Calculated properties

* La-Ni compound La7Ni3 (space group P6_3mc, hexagonal): DFT (r2SCAN) mean phonon frequency ⟨ω⟩ for La atoms 72 cm-1, mean phonon frequency ⟨ω⟩ for Ni atoms 96 cm-1
* NaCaAlF6 (space group P321): DFT (r2SCAN) (remark: signs depend on the cell's orientation) piezoelectric strain tensor component d11 -0.5 pC/N, piezoelectric strain tensor component d14 0.8 pC/N